First-principles data

MVS run on Ti2Ru3Bi2 in R3m finished: calculated band gap = 0.33 eV
PBEsol run on MgSc2O in R-3m finished: bulk modulus = 81 GPa
r2SCAN run on monoclinic Mg2YLuAu4Zn4 in P2/c, No. 13, superlattice period 2 + 2 finished: density of states within about 0.4 eV of the Fermi level = 0.409 states/eV per atom
SCAN run on tetragonal LaPtGaN in P4/nmm, No. 129 finished: density of states within about 0.4 eV of the Fermi level = 0.296 states/eV per atom
r2SCAN run on antiperovskite Ti3TlN finished: formation energy = -0.87 eV/atom
SevenNet-0 (machine-learned potential) run on tetragonal MgZnSn2Sb4 in I-4, No. 82, superlattice period 1 + 1 finished: bulk modulus = 41 GPa
PBEsol run on hexagonal Au2InSn in P-6m2, No. 187, superlattice period 1 + 1 finished: volume = 22.0 Å³/atom
SevenNet-0 (machine-learned potential) run on hexagonal NbTaGa in P6_3/mmc, No. 194 finished: elastic constant C44 = 16.75 GPa, highest zone-centre vibration of the computed cell = 218.3 cm⁻¹, Poisson's ratio (Hill average) = 0.434, longitudinal speed of sound in a polycrystal = 4.223 km/s, transverse speed of sound in a polycrystal = 1.437 km/s, elastic Debye temperature = 188.6 K
r2SCAN run on TlSnBi in P3m1 finished: volume = 30.2 Å³/atom
PET-OMAD-S (machine-learned potential) run on orthorhombic Al2SbAs in Cmmm, No. 65, superlattice period 1 + 1 finished: formation energy = -0.20 eV/atom
r2SCAN run on monoclinic Cd2C3 in C2/m, No. 12 finished: median energy of the optical transitions = 4.442 eV
PBEsol run on orthorhombic LiNaTa2Se6 in Amm2, No. 38 finished: volume = 32.2 Å³/atom